reaction Rh(Me-amd)(CO)2* → Rh(CO)2* + Me-amd* on Rh(111) precovered with 7.6 CO per nm², 1.57 nm² cell, Me-amd: N,N'-dimethylacetamidinate by harmonic transition-state theory on rev-vdW-DF2 (remark: this method missed its lab check on clean surfaces' barriers; may be too fast, as any rise to the separated fragments isn't counted) → log10(k_1/s⁻¹), forward step, T = 200 °C 9.8, log10(k_1/s⁻¹), forward step, T = 300 °C 10.6, log10(k_1/s⁻¹), forward step, T = 400 °C 11.2
SiH(CH3)3* dissociation into SiH(CH3)2* and CH3* on Cl-precovered Ir(111) (7.8 Cl/nm²), surface cell area 1.03 nm² by harmonic transition-state theory on optB88-vdW//rev-vdW-DF2 (remark: the same calculation in rev-vdW-DF2 missed its lab check on clean surfaces' barriers; the saddle has no imaginary mode on a rigid slab; the layer rearranges into a higher form than its reference, and a lower one may exist; the search may have missed a lower arrangement of the layer; the saddle is mainly another motion than the bond's breaking; may be too fast, as any rise to the separated fragments isn't counted) → log10(k_1/s⁻¹), forward step, T = 200 °C -17.3, log10(k_1/s⁻¹), forward step, T = 300 °C -12.5, log10(k_1/s⁻¹), forward step, T = 400 °C -9.1, log10(reaction probability per collision from the gas) at 300 °C, site blocking by the layer ignored -24.5